Simulation summary

At the DFT-PBE level, tetragonal ordered Hf0.75Zr0.25O2 (#115) (remark: doubtful) shows a first-shell Hf bond distance (max.) of 2.065 angstrom.